Simulation summary

monoclinic Bi2Pt3Se2 (space group C2/m, no. 12) | DFT (r2SCAN) | room-temperature resistivity: 84.9 μΩ-cm
NiPd2Te2 (space group Ibam) | DFT (r2SCAN) | room-temperature resistivity: 37.9 μΩ-cm
tetragonal LaSi4Sr (space group I-4m2, no. 119) | DFT (r2SCAN) | room-temperature resistivity: 28.1 μΩ-cm
monoclinic Hf5N5Sc (space group C2/m, no. 12) | DFT (r2SCAN) | room-temperature resistivity: 34.5 μΩ-cm
HfTi5C5 (space group C2/m) | DFT (r2SCAN) | room-temperature resistivity: 31.5 μΩ-cm
orthorhombic N2SiTi4 (space group Cmcm, no. 63) | DFT (r2SCAN) | room-temperature resistivity: 47.5 μΩ-cm
orthorhombic NNbSnTi2 (space group Cmcm, no. 63) | DFT (r2SCAN) | room-temperature resistivity: 50.5 μΩ-cm
tetragonal Nd2NiSb4 (space group P-4m2, no. 115) | DFT (r2SCAN) | room-temperature resistivity: 32.5 μΩ-cm
tetragonal ErNi2Si2 (space group I4/mmm, no. 139) | DFT (r2SCAN) | room-temperature resistivity: 16.7 μΩ-cm
LaTc2Ge2 (space group C2/m) | DFT (r2SCAN) | room-temperature resistivity: 92.9 μΩ-cm
trigonal GeSiTa (space group P3212, no. 153) | DFT (r2SCAN) | room-temperature resistivity: 46.8 μΩ-cm [measured: GeSiTa (P6222): resistivity = 60 μΩ cm (298 K)]
BaMg2Ge2 (space group I4/mmm) | DFT (r2SCAN) | room-temperature resistivity: 64.6 μΩ-cm
rhombohedral C2LuNb (space group R-3m, no. 166) | DFT-PBEsol | room-temperature resistivity: 24.2 μΩ-cm
CaGaGe (space group P63/mmc) | DFT-PBEsol | room-temperature resistivity: 61.5 μΩ-cm
monoclinic Cu2Ge4Y3 (space group C2/m, no. 12) | DFT (r2SCAN) | room-temperature resistivity: 46.5 μΩ-cm
Sc5Se7 (space group C2/m) | DFT (r2SCAN) | room-temperature resistivity: 102.5 μΩ-cm
rocksalt HoSe | DFT-PBEsol | room-temperature resistivity: 26.9 μΩ-cm
tetragonal Cu2LiSe2 (space group P-4m2, no. 115) | DFT (r2SCAN) | room-temperature resistivity: 39.5 μΩ-cm
hexagonal InPtSc (space group P-62m, no. 189) | DFT (r2SCAN) | room-temperature resistivity: 50.5 μΩ-cm
Nd6MgS8 (space group Fm-3m) | DFT (r2SCAN) | room-temperature resistivity: 25.0 μΩ-cm
monoclinic Hf5N5Zr (space group C2/m, no. 12) | DFT (r2SCAN) | room-temperature resistivity: 37.0 μΩ-cm
orthorhombic Cu2Er3Ga3 (space group Cmcm, no. 63) | DFT (r2SCAN) | room-temperature resistivity: 47.5 μΩ-cm
ZrNbSi (space group Pnma) | DFT (r2SCAN) | room-temperature resistivity: 38.0 μΩ-cm
ScNiGe (space group Pnma) | DFT (r2SCAN) | room-temperature resistivity: 33.6 μΩ-cm